DFT results

At the DFT-r2SCAN level, Ni solute at the (21-31) twin boundary in hexagonal close-packed Ru (most stable solute configuration, Γ = 1/0.93 atoms/nm²) shows a solute-to-nearest-Ru distance for the Ni solute of 2.36 Å, a Bader partial charge of the Ni impurity atom of -0.02 e, a Hirshfeld magnetic moment of the nickel solute of 0.00 μB and a Voronoi volume VV of solute Ni of 13.5 Å^3.